Calculated properties

crystal  space group  system  functional  remark  work function φ [eV]
CoRh  R-3m  (10-11) surface plane, film thickness 9.0 Å  DFT-PBEsol  -  4.89
TiNbO4  -  (100) film, about 10 Å thick ({110} on the underlying tetragonal axes), with Se for the outermost O  DFT-PBEsol  -  5.13
Mo2WNb  Cmmm  (010) surface plane, film thickness 6.7 Å  DFT-PBE  -  4.90
ordered W0.5Mo0.5N  P6_3/mmc  (11-20) surface plane, film thickness 5.6 Å  DFT (LDA)  -  4.57
2H-WSSe  -  2D sheet, 4 layers thick  DFT (LDA)  doubtful  3.57
K2NiF4-type RuBa2O4  -  (001) surface plane, film thickness 13.3 Å  DFT-PBEsol  -  2.07
NbTa2Ge6  -  slab model of the (001) surface, ~14 Å thick ({0001} of the parent hexagonal lattice), outermost Ta replaced by Hf  rev-vdW-DF2  -  4.14
Cr2Se2Te  R3m  2D sheet, 3 layers thick  DFT (LDA)  doubtful  5.49